First-principles data

## Ti$_{2}$GeSi$_{3}$ in C222$_{1}$, No. 20
r²SCAN results
number of electrons in occupied 3p states per Si atom: 2.8
normalized first moment of the occupied Si 3p projected density of states about E$_{F}$: -3.94 eV

## TlCoVCl$_{6}$ in C2, No. 5
r2SCAN+U+rVV10 results
modulus of the Co atomic spin moment with SO coupling: 2.66 Bohr magnetons
modulus of the V atomic spin moment with SO coupling: 1.75 Bohr magnetons